Computed values

transition-state theory on r2SCAN+rVV10 gives the reaction HfCp2Me2 → HfC6H8* + C5H5* + CH3* (in which further bonds part too; HfCp2Me2 = bis(cyclopentadienyl)dimethylhafnium) on bare Mo(110) (1.12 nm² cell, gas at 10 Pa) (remark: this method missed its lab check on sticking probabilities; a higher saddle may lie on the way; other bonds change too; the saddle covers only part of the step; with estimated vibrations) a log10 of the back-reaction rate constant in s⁻¹ at 250 °C of -3.5 and a log10 of the reactive sticking probability at 250 °C of 0.0.

transition-state theory on optB88-vdW//r2SCAN+rVV10 predicts that the reaction Si(nPr)(OMe)3 → C6H15O3Si* + H* (by C-H scission; Si(nPr)(OMe)3 = trimethoxy(propyl)silane) on clean (0001) facet of Co (supercell area 1.47 nm², p_gas = 10 Pa) (remark: r2SCAN+rVV10 missed its lab check on sticking probabilities; assumes that the H is carried off) has a log10 of the net rate per site in s⁻¹ at 150 °C, ignoring competing reactions of 2.8, a log10 of the net rate per site in s⁻¹ at 250 °C, ignoring competing reactions of 1.7, a log10 of the net rate per site in s⁻¹ at 350 °C, ignoring competing reactions of 0.9 and a log10 of the net rate per site in s⁻¹ at 450 °C, ignoring competing reactions of 0.4.

r2SCAN+rVV10 predicts that the reaction O-[C3H9Si]* + TiI4 → O-TiI3* + [C3H9Si]I at a full inhibitor layer of (dimethylamino)trimethylsilane (bound by SiMe3(NMe2) + H* → SiC3H9* + C2H7N; 0.7 per nm²) on methyl-terminated amorphous SiO2 with residual OH (2.8 Si-CH3 and 1.4 OH per nm²), a model of SiOCH (in-plane cell area 1.45 nm²) (remark: one patch of a glass that a learned potential made; the slab may have a lower form) has a qB(reacting O, TS) from Bader charge analysis of -1.55 e, a qB(reacting Si, TS) from Bader charge analysis of 2.77 e, a qB(reacting Ti, TS) from Bader charge analysis of 1.80 e and a qB(reacting I, TS) from Bader charge analysis of -0.46 e.

transition-state theory on optB88-vdW//r2SCAN+rVV10 predicts that the reaction Hf(NEtMe)4 → Hf(NEtMe)3* + NEtMe* (opening one of the surface's Si-Si bonds; Hf(NEtMe)4 = tetrakis(ethylmethylamido)hafnium) on Si(100) (2×1) reconstructed surface with every dimer atom capped by one Cl (supercell area 1.18 nm², p_gas = 10 Pa) (remark: r2SCAN+rVV10 missed its lab check on sticking probabilities; a higher saddle may lie on the way; a lower path may exist; an electron probably moves on adsorption; crowded by its periodic images; the product can fall back, so it assumes a further step that takes 1 s; with estimated vibrations) has a log10 of the net rate per site in s⁻¹ at 150 °C, ignoring competing reactions of -33.4, a log10 of the net rate per site in s⁻¹ at 250 °C, ignoring competing reactions of -30.4, a log10 of the net rate per site in s⁻¹ at 350 °C, ignoring competing reactions of -28.7 and a log10 of the net rate per site in s⁻¹ at 450 °C, ignoring competing reactions of -27.5.

r2SCAN+rVV10 gives bis(ethylcyclopentadienyl)ruthenium adsorbed on a full inhibitor layer of (dimethylamino)trimethylsilane (bound by SiMe3(NMe2) + H* → SiC3H9* + C2H7N; 2.5 per nm²), less one molecule per cell, on amorphous Si2N2O substrate exposing 1.7 NH2, 3.4 OH and 3.4 NH sites per square nanometer (in-plane cell area 1.18 nm²) (remark: one patch of a glass that a learned potential made; the slab has a lower form) a closest-contact distance r_min from adsorbate H to inhibitor H of 2.14 angstrom, a height of the precursor Ru atom above the topmost heavy atom of the undisturbed layer of 1.0 angstrom and a net Bader charge on the adsorbed molecule of 0.00 e.

transition-state theory on HSE06-D3(BJ)//r2SCAN+rVV10 gives (1-ethyl-1,4-cyclohexadiene)(ethylbenzene)ruthenium adsorbed on amorphous Al2O3 with 7.2 F per nm² (1.11 nm² cell, gas at 10 Pa) (remark: not checked against measurements; one patch of a glass that a learned potential made; the slab has a lower form) a log10 of the fractional coverage of physisorbed or chemisorbed intact molecules in equilibrium with the gas at 250 °C, not counting reactions of -0.9.

transition-state theory on HSE06-D3(BJ)//r2SCAN+rVV10 gives MoCl5 adsorbed on a full inhibitor layer of phenol (bound by phenol → C6H5O* + H*; 1.7 per nm²), less one molecule per cell, on amorphous Si3N4 with 4.3 NH2 and 4.3 NH per nm² (1.16 nm² cell, gas at 10 Pa) (remark: not checked against measurements; its electronic state is in doubt; one patch of a glass that a learned potential made; the slab has a lower form; with estimated vibrations) a log10 of the fractional coverage of physisorbed or chemisorbed intact molecules in equilibrium with the gas at 400 °C, not counting reactions of -2.6.

transition-state theory on r2SCAN+rVV10 predicts that the reaction Ru(tmm)(CO)3 → C7H5O3Ru* + H* (by C-H scission; Ru(tmm)(CO)3 = tricarbonyl(trimethylenemethane)ruthenium) at a full inhibitor layer of pyridine (bound by pyridine → C5H4N* + ½ H2; 4.7 per nm²), less one molecule per cell, on bare W(110) (1.48 nm² cell, gas at 10 Pa) (remark: not checked against measurements; the inhibitors move aside, over an unknown barrier; the top may be a constrained point on the way into the layer; with estimated vibrations) has an Arrhenius Ea of the reaction from the adsorbed state at 250 °C of 0.45 eV, a log k (base 10, k in s⁻¹) for the surface reaction from the adsorbed state at 250 °C of 6.0, a log10 of the back-reaction rate constant in s⁻¹ at 250 °C of 4.2 and a log10 of the reactive sticking probability at 250 °C of -4.5.

transition-state theory on rev-vdW-DF2//r2SCAN+rVV10 predicts that (benzene)(1,3-cyclohexadiene)ruthenium adsorbed on a full inhibitor layer of butanethiol (bound by BuSH → C4H9S* + ½ H2; 6.1 per nm²) on clean (111) facet of Cu (supercell area 1.48 nm², p_gas = 10 Pa) (remark: not checked against measurements; with estimated vibrations) has a log10 of the fractional coverage of physisorbed or chemisorbed intact molecules in equilibrium with the gas at 250 °C, not counting reactions of -11.5.

r2SCAN+rVV10 predicts that the reaction Ru(C5H5)* + H2 → RuH* + CpH on a-TiO2 (4.1 OH nm⁻²) holding the O-Ru(C5H5)* left by the reaction of bis(cyclopentadienyl)ruthenium with O-H*, which releases cyclopentadiene (in-plane cell area 1.46 nm²) (remark: not checked against measurements; a higher saddle may lie on the way; includes a rearrangement of the surface; one patch of a glass that a learned potential made; the adsorbed and transition states count from slightly different forms of the surface; the reference surface relaxed to a lower form) has an ETS − EIS, with the adsorbed state as initial state (IS) of 1.34 eV.

r2SCAN+rVV10 predicts that trichloro(cyclopentadienyl)hafnium adsorbed on bare cubic TaN(100), distorted (1.54 nm² cell) (remark: its electronic state is in doubt; the ideal slab's distortion is peculiar to this cell) has a shortest distance from the molecule's Cl to the surface's Ta of 2.49 angstrom, a shortest distance from the molecule's Hf to the surface's N of 2.31 angstrom, a maximum relative elongation of the molecule's Hf–Cl bonds on adsorption of 19 % and a net Bader charge on the adsorbed molecule of -0.69 e.

transition-state theory on optB88-vdW//r2SCAN+rVV10 gives the reaction Ru(tmm)(CO)3 → Ru(tmm)(CO)2* + CO* (Ru(tmm)(CO)3 = tricarbonyl(trimethylenemethane)ruthenium) at a full inhibitor layer of (dimethylamino)dimethyl(octyl)silane (bound by SiMe2(nOct)(NMe2) → SiC12H28N* + ½ H2; 1.9 per nm²), less one molecule per cell, on clean (0001) facet of Ru (supercell area 1.57 nm², p_gas = 10 Pa) (remark: not checked against measurements; from a constrained structure, not a true saddle; the rate leaves out the wait in a deeper state, so may be far too fast; the reference layer relaxed to a lower form; the top may be a constrained point on the way into the layer; with estimated vibrations) a log10 of the net rate per site in s⁻¹ at 150 °C, ignoring competing reactions of 0.0, a log10 of the net rate per site in s⁻¹ at 250 °C, ignoring competing reactions of -0.2 and a log10 of the net rate per site in s⁻¹ at 350 °C, ignoring competing reactions of -0.2.